Task: estimate the r²SCAN result for Y2PdCd [P4/mmm].
Answer: resistivity times mean free path, ρλ (in the basal plane) 13.24 10⁻¹⁶ Ω m² and resistivity times mean free path, ρλ (along c) 15.54 10⁻¹⁶ Ω m²

Task: estimate the PBEsol result for tetragonal TiHf2Ga [#123].
Answer: resistivity times mean free path, ρλ (in the basal plane) 12.54 10⁻¹⁶ Ω m², resistivity times mean free path, ρλ (along c) 13.14 10⁻¹⁶ Ω m², Poisson's ratio (Hill average) 0.268, longitudinal speed of sound in a polycrystal 4.365 km/s, transverse speed of sound in a polycrystal 2.459 km/s and elastic Debye temperature 310.3 K

Q: What does PBEsol give for tetragonal LaIn2Al [#123]?
A: The resistivity times mean free path, ρλ (in the basal plane) is 10.88 10⁻¹⁶ Ω m², the resistivity times mean free path, ρλ (along c) is 13.57 10⁻¹⁶ Ω m², the Poisson's ratio (Hill average) is 0.246, the longitudinal speed of sound in a polycrystal is 4.080 km/s, the transverse speed of sound in a polycrystal is 2.368 km/s and the elastic Debye temperature is 269.1 K.

Q: What does PBEsol give for tetragonal YZnSi [#109]?
A: The resistivity times mean free path, ρλ (in the basal plane) is 15.79 10⁻¹⁶ Ω m², the resistivity times mean free path, ρλ (along c) is 16.17 10⁻¹⁶ Ω m², the Poisson's ratio (Hill average) is 0.213, the longitudinal speed of sound in a polycrystal is 5.934 km/s, the transverse speed of sound in a polycrystal is 3.583 km/s and the elastic Debye temperature is 441.4 K.

Task: estimate the PBEsol result for cubic ReO3 (under uniaxial strain of +0.5% in the [111] direction).
Answer: resistivity times mean free path, ρλ (in the basal plane) 13.12 10⁻¹⁶ Ω m², resistivity times mean free path, ρλ (along c) 12.84 10⁻¹⁶ Ω m², energy relative to the unstrained cell 0.202 meV/atom and uniaxial stress, positive in tension 0.971 GPa

Task: estimate the PBEsol result for trigonal SrLaPd2As2 [#164].
Answer: resistivity times mean free path, ρλ (in the basal plane) 17.81 10⁻¹⁶ Ω m², resistivity times mean free path, ρλ (along c) 912.9 10⁻¹⁶ Ω m², Poisson's ratio (Hill average) 0.319, longitudinal speed of sound in a polycrystal 4.228 km/s, transverse speed of sound in a polycrystal 2.179 km/s and elastic Debye temperature 257.9 K

Q: What does r²SCAN give for tetragonal MgSc2Cu [#123]?
A: The resistivity times mean free path, ρλ (in the basal plane) is 15.33 10⁻¹⁶ Ω m² and the resistivity times mean free path, ρλ (along c) is 13.97 10⁻¹⁶ Ω m².

Task: estimate the vdW-DF2 result for tetragonal ZrZn2Si [#123] (in the TiZn2Si lattice).
Answer: resistivity times mean free path, ρλ (in the basal plane) 11.80 10⁻¹⁶ Ω m² and resistivity times mean free path, ρλ (along c) 15.44 10⁻¹⁶ Ω m²

Task: estimate the r²SCAN result for tetragonal IrRh [#123].
Answer: resistivity times mean free path, ρλ (in the basal plane) 3.653 10⁻¹⁶ Ω m² and resistivity times mean free path, ρλ (along c) 3.814 10⁻¹⁶ Ω m²

Q: What does r²SCAN give for tetragonal Hf2Sb [#139]?
A: The resistivity times mean free path, ρλ (in the basal plane) is 18.65 10⁻¹⁶ Ω m² and the resistivity times mean free path, ρλ (along c) is 10.52 10⁻¹⁶ Ω m².

Task: estimate the r²SCAN result for tetragonal TaPd2 [#139].
Answer: resistivity times mean free path, ρλ (in the basal plane) 14.85 10⁻¹⁶ Ω m² and resistivity times mean free path, ρλ (along c) 14.89 10⁻¹⁶ Ω m²

Task: estimate the r²SCAN result for tetragonal TiCu2Ga [#123].
Answer: resistivity times mean free path, ρλ (in the basal plane) 10.07 10⁻¹⁶ Ω m², resistivity times mean free path, ρλ (along c) 4.990 10⁻¹⁶ Ω m² and energy relative to the Fm-3m structure 105.2 meV/atom

Q: What does r²SCAN give for rhombohedral CaNiSi2 [#160]?
A: The resistivity times mean free path, ρλ (in the basal plane) is 16.93 10⁻¹⁶ Ω m² and the resistivity times mean free path, ρλ (along c) is 40.99 10⁻¹⁶ Ω m².

Task: estimate the PBEsol result for rhombohedral LaScS2 [#166] (in the LaYS2 lattice).
Answer: resistivity times mean free path, ρλ (in the basal plane) 13.89 10⁻¹⁶ Ω m² and resistivity times mean free path, ρλ (along c) 10.79 10⁻¹⁶ Ω m²

Q: What does r²SCAN give for tetragonal TiZr2Al [#139]?
A: The resistivity times mean free path, ρλ (in the basal plane) is 10.76 10⁻¹⁶ Ω m² and the resistivity times mean free path, ρλ (along c) is 24.63 10⁻¹⁶ Ω m².

Task: estimate the PBEsol result for tetragonal AlCu3 [#123].
Answer: resistivity times mean free path, ρλ (in the basal plane) 6.999 10⁻¹⁶ Ω m² and resistivity times mean free path, ρλ (along c) 7.261 10⁻¹⁶ Ω m²

Q: What does r²SCAN give for tetragonal Sr2CaAl [#123]?
A: The resistivity times mean free path, ρλ (in the basal plane) is 22.79 10⁻¹⁶ Ω m² and the resistivity times mean free path, ρλ (along c) is 17.11 10⁻¹⁶ Ω m².

Q: What does PBEsol give for tetragonal BaPtZnAl2 [#107]?
A: The resistivity times mean free path, ρλ (in the basal plane) is 9.429 10⁻¹⁶ Ω m², the resistivity times mean free path, ρλ (along c) is 20.33 10⁻¹⁶ Ω m², the Poisson's ratio (Hill average) is 0.346, the longitudinal speed of sound in a polycrystal is 3.717 km/s, the transverse speed of sound in a polycrystal is 1.802 km/s and the elastic Debye temperature is 218.0 K.

Task: estimate the PBEsol result for tetragonal BaMg2InGa [#107].
Answer: resistivity times mean free path, ρλ (in the basal plane) 19.62 10⁻¹⁶ Ω m², resistivity times mean free path, ρλ (along c) 14.04 10⁻¹⁶ Ω m², Poisson's ratio (Hill average) 0.224, longitudinal speed of sound in a polycrystal 4.040 km/s, transverse speed of sound in a polycrystal 2.410 km/s and elastic Debye temperature 264.7 K

Q: What does r²SCAN+rVV10 give for face-centered cubic Au (-3% biaxial strain parallel to (111))?
A: The resistivity times mean free path, ρλ (in the basal plane) is 8.218 10⁻¹⁶ Ω m², the resistivity times mean free path, ρλ (along c) is 8.629 10⁻¹⁶ Ω m² and the mean in-plane stress, positive in tension is -6.926 GPa.

Task: estimate the PBEsol result for tetragonal ScMo5 [#123].
Answer: resistivity times mean free path, ρλ (in the basal plane) 7.045 10⁻¹⁶ Ω m², resistivity times mean free path, ρλ (along c) 18.59 10⁻¹⁶ Ω m², Poisson's ratio (Hill average) 0.300, longitudinal speed of sound in a polycrystal 5.984 km/s, transverse speed of sound in a polycrystal 3.196 km/s and elastic Debye temperature 421.6 K

Q: What does r²SCAN give for RhPt2Zn [I-4m2]?
A: The resistivity times mean free path, ρλ (in the basal plane) is 7.885 10⁻¹⁶ Ω m² and the resistivity times mean free path, ρλ (along c) is 15.20 10⁻¹⁶ Ω m².

Q: What does r²SCAN give for rhombohedral Zr2InC [#166]?
A: The resistivity times mean free path, ρλ (in the basal plane) is 15.28 10⁻¹⁶ Ω m² and the resistivity times mean free path, ρλ (along c) is 59.75 10⁻¹⁶ Ω m².

Task: estimate the PBEsol result for rhombohedral Ta2PtAl3 [#166].
Answer: resistivity times mean free path, ρλ (in the basal plane) 16.53 10⁻¹⁶ Ω m², resistivity times mean free path, ρλ (along c) 14.44 10⁻¹⁶ Ω m², Poisson's ratio (Hill average) 0.237, longitudinal speed of sound in a polycrystal 5.547 km/s, transverse speed of sound in a polycrystal 3.258 km/s and elastic Debye temperature 433.1 K